Computed values

crystal; space group; case; method; remark; result
hydroxyl-terminated α-Al2O3(0001) at a bridging OH coverage of 15.3 nm⁻²; -; "C atom (in a molecule with no bond to the surface; bonded to 3 H and N; one of 4 alike) of intact adsorbed SiMe2(NMe2)2, areal coverage of 0.73 per square nanometer"; r2SCAN ΔSCF on r2SCAN+rVV10 geometries; not checked against measurements; "C 1s core-level binding energy minus that of C bonded to 3 H and one N in SiMe2(NMe2)2(g) -0.78 eV; initial-state C 1s CLS (ref.: C bonded to 3 H and N in gas-phase BDMADMS) 0.13 eV; C 1s final-state shift referenced to C bonded to 3 H and N in the free Me2Si(NMe2)2 molecule -0.91 eV"
amorphous SiO2 surface at a coverage of 4.1 F atoms per nm²; -; "C atom (bonded to 3 C and Hf; one of 2 alike) of intact adsorbed Hf(MeCp)2Me(OMe), areal coverage of 0.69 per square nanometer"; PBEsol ΔSCF on r2SCAN+rVV10 geometries; "not checked against measurements; one small patch, and a learned potential made the glass; the surface is metastable, as it has a lower form; partly dissociated, with a bond stretched by over 18%"; core-level C 1s binding-energy shift (relative to C bonded to 3 C and Hf in gaseous Hf(MeCp)2Me(OMe)) 0.50 eV
HfZrO4 (HZO); #7; La atom occupying a Hf lattice site paired with a C atom occupying an O lattice site (LaHf–CO), polar orthorhombic phase, Hf and Zr in alternate (001) planes, charge -1, on the O site with 2 Hf at 2.12 to 2.24 Å and 2 Zr at 2.15 to 2.26 Å, atom: C with 1 O at 1.55 Å, 2 Zr at 2.12 to 2.36 Å, 1 Hf at 2.13 Å and 1 La at 2.47 Å, part of the defect; r2SCAN ΔSCF; such values missed their lab check; "C 1s binding energy minus that of carbon substituting for oxygen in charge state -2 2.59 eV; initial-state C 1s binding-energy shift with respect to the C_O defect with charge -2 2.35 eV; final-state contribution to the C 1s core-level shift relative to C on the O site in charge state -2 0.24 eV"
amorphous HfO2 surface at a coverage of 6.7 F atoms per nm²; -; "C atom (bonded to O and Mo; one of 6 alike) of intact adsorbed Mo(CO)6, areal coverage of 0.84 per square nanometer"; r2SCAN ΔSCF on r2SCAN+rVV10 geometries; "not checked against measurements; one small patch, and a learned potential made the glass; the surface is metastable, as it has a lower form"; "core-electron binding-energy shift of C 1s relative to C bonded to O and Mo in molybdenum hexacarbonyl vapour -0.02 eV; initial-state part of the C 1s shift (relative to C bonded to O and Mo in gaseous hexacarbonylmolybdenum) 0.77 eV; final-state (screening) part of the C 1s shift (relative to C bonded to O and Mo in gaseous hexacarbonylmolybdenum) -0.79 eV"
Ir(111) (clean surface); -; "C atom (in C7H9Ru; bonded to 3 C and Ru) of the adsorbed product of the step Ru(EtCp)2 → Ru(EtCp)* + EtCp*, areal coverage of 0.98 per square nanometer"; PBEsol ΔSCF on r2SCAN+rVV10 geometries; "not checked against measurements; the product may have lower forms"; core-level C 1s binding-energy shift (relative to C bonded to 3 C and Ru in gaseous Ru(EtCp)2, after adding the adsorbate-free surface's work function) 0.10 eV
(0001) surface of β-Si3N4 with NH2 and NH coverages of 6.0 and 6.0 nm⁻²; -; "C atom (in C2CoNO3; bonded to O and Co; one of 2 alike) of the adsorbed product of the step Co(CO)3(NO) → Co(CO)2(NO)* + CO, areal coverage of 0.67 per square nanometer"; r2SCAN ΔSCF on r2SCAN+rVV10 geometries; "not checked against measurements; the product may have lower forms; less sure, as electrons probably drifted into a level that the hole pulls down"; "change in carbon 1s binding energy from that of carbon bonded to oxygen and cobalt in Co(CO)3(NO) vapor -2.95 eV; screening part of the C 1s BE shift vs. the C with O and Co neighbors in gaseous Co(CO)3(NO) -1.13 eV"
4H-silicon carbide; #186; Pt atom occupying a Si lattice site (PtSi), 4H polytype, charge +2, on the Si site with 4 C at 1.89 to 1.90 Å, atom: C with 3 Si at 1.91 to 1.92 Å and 1 Pt at 2.00 Å, 2.0 Å from the defect; r2SCAN ΔSCF; such values missed their lab check; "ΔEB(C 1s) relative to the same site in the perfect lattice 1.73 eV; C 1s core-level binding energy shift relative to the average over C sites in the perfect crystal 1.75 eV; C 1s BE shift due to initial-state effects, relative to the same lattice site in the pristine bulk 2.30 eV; final-state contribution to the C 1s core-level shift relative to the same site in the perfect crystal -0.57 eV"
Cu(111) (clean surface); -; "C atom (bonded to H, 2 C and Sc; one of 10 alike) of intact adsorbed ScCp3, areal coverage of 1.14 per square nanometer"; RPBE ΔSCF on r2SCAN+rVV10 geometries; "not checked against measurements; partly dissociated, with a bond stretched by over 18%; a charge-transfer final state, so the main line may lie higher"; core-level C 1s binding-energy shift (relative to C bonded to H, 2 C and Sc in gaseous ScCp3, after adding the adsorbate-free surface's work function) -0.11 eV
Ru(0001) (clean surface); -; "C atom (in C8H8O2Ru; bonded to H, 2 C and Ru; one of 4 alike) of reacted tricarbonyl(1,3-cyclohexadiene)ruthenium (split into C8H8O2Ru (on Ru) and CO (on Ru)), areal coverage of 0.99 per square nanometer"; PBEsol ΔSCF on r2SCAN+rVV10 geometries; "not checked against measurements; other products may be lower; a charge-transfer final state, so the main line may lie higher"; core-level C 1s binding-energy shift (relative to C bonded to H, 2 C and Ru in gaseous Ru(chd)(CO)3, a mean over 4 such atoms, after adding the adsorbate-free surface's work function) -1.35 eV
W(110) (clean surface); -; "C atom (bonded to 2 H, N and C; one of 2 alike) of intact adsorbed trimethyl(pyrrolidino)silane, areal coverage of 0.88 per square nanometer"; r2SCAN ΔSCF on r2SCAN+rVV10 geometries; not checked against measurements; "core-level C 1s binding-energy shift (relative to C bonded to 2 H, N and C in gaseous SiMe3(NC4H8), after adding the adsorbate-free surface's work function) -0.38 eV; initial-state part of the C 1s shift (relative to C bonded to 2 H, N and C in gaseous SiMe3(NC4H8), after adding the adsorbate-free surface's work function) 2.14 eV; final-state (screening) part of the C 1s shift (relative to C bonded to 2 H, N and C in gaseous SiMe3(NC4H8), after adding the adsorbate-free surface's work function) -2.52 eV"
SiO2/4H-SiC (polar faces); -; "C atom (bonded to 3 Si at 1.84 to 1.90 Å and 1 Sb at 2.14 Å; bonded to the added Sb; 1.4 Å into the 4H-SiC from the interface at the Si face (0001) of 4H-SiC) at a Si dangling bond (backed by three C) with Sb in place of the Si (charge 0; 0.3 Å into the 4H-SiC from the interface at the Si face (0001) of 4H-SiC) in a stack"; r2SCAN ΔSCF on HSE06 geometries; "atoms' shifts narrowly missed their lab check; one small model of the interface"; C 1s XPS chemical shift from the mean binding energy in the defect-free 4H-SiC interior -0.06 eV
bare Pd(111); -; C atom (bonded to 3 H and C) of intact adsorbed acetic acid, coverage 0.95 per nm²; r2SCAN ΔSCF on r2SCAN+rVV10 geometries; "not checked against measurements; the hole is probably overscreened in this small cell; a charge-transfer final state, so the main line may lie higher"; "vacuum-referenced C 1s binding-energy shift (work function of the adsorbate-free surface added) vs. gas-phase AcOH (C bonded to 3 H and C) -0.56 eV; screening contribution to the C 1s binding energy shift with respect to C bound to 3 H and C in gaseous AcOH (adsorbate-free surface work function added) -1.59 eV"
Mo(110) surface with a 1/2 ML (2×1) oxygen overlayer in threefold sites; -; "C atom (in C6H16NSi; bonded to H, N and 2 C; one of 2 alike) of reacted SiH3(NiPr2) (split into C6H16NSi (on O) and H (on Mo)), areal coverage of 0.89 per square nanometer"; PBEsol ΔSCF on r2SCAN+rVV10 geometries; "not checked against measurements; other products may be lower; the hole is probably overscreened in this small cell"; core-level C 1s binding-energy shift (relative to C bonded to H, N and 2 C in gaseous SiH3(NiPr2), after adding the adsorbate-free surface's work function) -0.39 eV
clean Ge(100)-p(2×2) surface with asymmetric dimers; -; "C atom (in C4H13N2Si; bonded to 3 H and N; one of 4 alike) of the adsorbed product of the step SiH(NMe2)3 → SiH(NMe2)2* + NMe2*, areal coverage of 0.78 per square nanometer"; PBEsol ΔSCF on r2SCAN+rVV10 geometries; "not checked against measurements; the product may have lower forms"; EB(C 1s) − EB(C 1s, C bonded to 3 H and N in gas-phase SiH(NMe2)3) -0.44 eV
Co(0001) (clean surface); -; C atom (bonded to N and 2 C, and to Co of the surface) of intact adsorbed benzotriazole, areal coverage of 1.19 per square nanometer; PBEsol ΔSCF on r2SCAN+rVV10 geometries; not checked against measurements; core-level C 1s binding-energy shift (relative to C bonded to N and 2 C in gaseous benzotriazole, 1.38, 1.40 and 1.41 Å from its heavy neighbours, after adding the adsorbate-free surface's work function) -0.68 eV
clean (100)-oriented TiN surface; -; "C atom (in C9H24N3Zr; bonded to 2 H, N and C; C-N 1.45 Å, C-C 1.53 Å; one of 2 alike) of the adsorbed product of the step Zr(NEtMe)4 → Zr(NEtMe)3* + NEtMe*, areal coverage of 0.86 per square nanometer"; r2SCAN ΔSCF on r2SCAN+rVV10 geometries; "not checked against measurements; the product may have lower forms; the hole is probably overscreened in this small cell"; "core-level C 1s binding-energy shift (relative to C bonded to 2 H, N and C in gaseous Zr(NEtMe)4, after adding the adsorbate-free surface's work function) -1.45 eV; final-state (screening) part of the C 1s shift (relative to C bonded to 2 H, N and C in gaseous Zr(NEtMe)4, after adding the adsorbate-free surface's work function) -1.77 eV"